r²SCAN+U+rVV10 run on SnCoO4 (Pbcn) finished: crystal density = 6.29 g cm⁻³, decomposition energy ΔEd (compound minus competing phases) = 102 meV/atom
r²SCAN+rVV10 run on Sn2Cu3O5 (P1) finished: crystal density = 6.30 g cm⁻³, decomposition energy ΔEd (compound minus competing phases) = 232 meV/atom, cohesive energy per atom = 4.46 eV per atom
DFT (r2SCAN) run on K3Na(SeS)(CO3) (P1) finished: crystal density = 2.34 g cm⁻³, decomposition energy ΔEd (compound minus competing phases) = 41 meV/atom, cohesive energy per atom = 4.08 eV per atom
DFT (r2SCAN) run on Al8Fe4La (P1) finished: crystal density = 4.78 g cm⁻³, decomposition energy ΔEd (compound minus competing phases) = 53 meV/atom, cohesive energy per atom = 4.23 eV per atom, DOS at the Fermi level = 0.43 per eV per atom
r²SCAN+rVV10 run on Cu2O3 (R-3c) finished: crystal density = 6.26 g cm⁻³, cohesive energy per atom = 3.98 eV per atom
DFT (r2SCAN) run on Li3Te2 (C2/m) finished: crystal density = 3.62 g cm⁻³, decomposition energy ΔEd (compound minus competing phases) = 67 meV/atom, cohesive energy per atom = 2.86 eV per atom
r²SCANh run on Fe4Mo3O14 (I-42m) finished: crystal density = 5.32 g cm⁻³, decomposition energy ΔEd (compound minus competing phases) = 49 meV/atom
DFT (r2SCAN) run on TiGe3N5 (R-3m) finished: crystal density = 5.42 g cm⁻³, decomposition energy ΔEd (compound minus competing phases) = 81 meV/atom, cohesive energy per atom = 4.96 eV per atom, DOS at the Fermi level = 0.08 per eV per atom
r²SCAN+rVV10 run on Sn (I4/mmm), ISPIN = 1 finished: crystal density = 6.50 g cm⁻³, cohesive energy per atom = 3.35 eV per atom, DOS at the Fermi level = 0.482 per eV per atom [observed: Sn (I41/amd): cohesive energy = 301.2 kJ/mol, or 3.122 eV per atom (sublimation enthalpy at 298 K); Sn (β (white), I41/amd): density = 7.31 g/cm³ (293 K)]
DFT (r2SCAN) run on HfO2 (P-31m) finished: crystal density = 9.44 g cm⁻³, cohesive energy per atom = 7.67 eV per atom [observed: HfO2 (phase not stated): density = 10.01 g/cm³, cohesive energy = 7.815 eV per atom (heats of formation)]
DFT (r2SCAN) run on CuAgY2O4 (I4/mmm) finished: crystal density = 6.09 g cm⁻³, decomposition energy ΔEd (compound minus competing phases) = 359 meV/atom, cohesive energy per atom = 5.55 eV per atom
DFT-PBEsol run on Cr2ThGe2 (I4/mmm) finished: crystal density = 9.00 g cm⁻³, decomposition energy ΔEd (compound minus competing phases) = 74 meV/atom, DOS at the Fermi level = 0.64 per eV per atom
rev-vdW-DF2 run on PoTeSe (P213) finished: crystal density = 7.03 g cm⁻³, decomposition energy ΔEd (compound minus competing phases) = 188 meV/atom, DOS at the Fermi level = 0.37 per eV per atom
DFT (r2SCAN) run on ZrSr3O5 (Pmc2_1) finished: crystal density = 4.93 g cm⁻³, decomposition energy ΔEd (compound minus competing phases) = 63 meV/atom, cohesive energy per atom = 6.06 eV per atom
r²SCAN+rVV10 run on AuIn2Bi (P-3m1) finished: crystal density = 10.11 g cm⁻³, decomposition energy ΔEd (compound minus competing phases) = 42 meV/atom, cohesive energy per atom = 3.09 eV per atom, DOS at the Fermi level = 0.36 per eV per atom
DFT (r2SCAN) run on L21 GaPd2Sc finished: crystal density = 8.55 g cm⁻³, decomposition energy ΔEd (compound minus competing phases) = -12 meV/atom, cohesive energy per atom = 4.65 eV per atom, DOS at the Fermi level = 0.47 per eV per atom
r²SCAN+rVV10 run on Ti2CuSbO6 (P31m) finished: crystal density = 4.48 g cm⁻³, decomposition energy ΔEd (compound minus competing phases) = 96 meV/atom, cohesive energy per atom = 5.79 eV per atom
r²SCAN+rVV10 run on SnCu2O5 (C2/c) finished: crystal density = 6.58 g cm⁻³, decomposition energy ΔEd (compound minus competing phases) = 55 meV/atom, cohesive energy per atom = 4.34 eV per atom
DFT (r2SCAN) run on BSe2 (Pnma) finished: crystal density = 3.39 g cm⁻³, decomposition energy ΔEd (compound minus competing phases) = 9 meV/atom, cohesive energy per atom = 3.93 eV per atom
DFT (r2SCAN) run on MgSmBa2N3 (Pnma) finished: crystal density = 6.05 g cm⁻³
DFT (r2SCAN) run on Hf3ScN5 (P-1) finished: crystal density = 9.40 g cm⁻³, cohesive energy per atom = 7.17 eV per atom
r²SCAN+rVV10 run on Hg3MgO4 (P-1) finished: crystal density = 9.86 g cm⁻³, decomposition energy ΔEd (compound minus competing phases) = 23 meV/atom, cohesive energy per atom = 3.00 eV per atom
DFT (r2SCAN) run on Nb5N4 (P31m) finished: crystal density = 8.29 g cm⁻³, DOS at the Fermi level = 0.30 per eV per atom
r²SCAN+rVV10 run on Cu2S (P6_122), ISPIN = 1 finished: crystal density = 5.58 g cm⁻³, cohesive energy per atom = 3.93 eV per atom, DOS at the Fermi level = 0.017 per eV per atom [observed: Cu2S (chalcocite, P21/c): density = 5.6 g/cm³ (293 K); Cu2S (phase not stated): cohesive energy = 3.55 eV per atom (heats of formation)]
r²SCAN+rVV10 run on SnZnSe2 (P3m1) finished: crystal density = 5.52 g cm⁻³, decomposition energy ΔEd (compound minus competing phases) = 90 meV/atom, cohesive energy per atom = 3.20 eV per atom
DFT (r2SCAN) run on VAg3O4 (P-43n) finished: crystal density = 6.41 g cm⁻³, decomposition energy ΔEd (compound minus competing phases) = 33 meV/atom, cohesive energy per atom = 4.31 eV per atom
DFT (r2SCAN) run on Ni3Mn2Si3 (Pnma), ISPIN = 1 finished: crystal density = 6.99 g cm⁻³, cohesive energy per atom = 4.57 eV per atom, DOS at the Fermi level = 0.623 per eV per atom
r²SCAN+rVV10 run on Sc2Mg2Te5 (P4/mmm) finished: crystal density = 5.07 g cm⁻³, decomposition energy ΔEd (compound minus competing phases) = 208 meV/atom, cohesive energy per atom = 3.78 eV per atom, DOS at the Fermi level = 0.10 per eV per atom
r²SCAN+U run on Fe2WO6 (Pbcn) finished: crystal density = 6.69 g cm⁻³
r²SCAN+rVV10 run on In2TeSe5 (P1) finished: crystal density = 5.49 g cm⁻³, decomposition energy ΔEd (compound minus competing phases) = 53 meV/atom, cohesive energy per atom = 3.04 eV per atom
r²SCAN+U run on MoFe2O6 (P-1) finished: crystal density = 4.35 g cm⁻³, decomposition energy ΔEd (compound minus competing phases) = 105 meV/atom
r²SCAN+U run on Ti2O3 (C2) finished: crystal density = 4.41 g cm⁻³ [observed: Ti2O3 (R-3c): density = 4.486 g/cm³ (298 K)]